| crystal | case | method | remark | result |
|---|---|---|---|---|
| amorphous SiO2 with 4.1 OH/nm² | reaction O-[C3H9Si]* + ZrCp(NMe2)3 → O-Zr(C5H5)(NMe2)2* + [C3H9Si]NMe2 (ZrCp(NMe2)3 = (cyclopentadienyl)tris(dimethylamido)zirconium) at a full inhibitor layer of (dimethylamino)trimethylsilane (bound by SiMe3(NMe2) + H* → SiC3H9* + C2H7N; 2.8 per nm²), less one molecule per cell,, 1.45 nm² surface unit cell | r²SCAN+rVV10 | not checked against measurements; a higher saddle may lie on the way; from a constrained structure, not a true saddle; one patch of a glass that a learned potential made; the slab has a lower form | apparent barrier (transition state vs. separated reactants) 1.96 eV; activation energy from the adsorbed state 2.70 eV |
| clean TiN(100) | reaction C4H7O2* → C4H7O* + O* at a full inhibitor layer of butanoic acid (bound by nPrCOOH → C4H7O2* + ½ H2; 5.6 per nm²), 1.78 nm² surface unit cell | r²SCAN+rVV10 | - | dTS(C–O) of the bond cleaved in the reaction 1.87 Å; lower bound on ν_imag of the transition state 304 cm⁻¹ |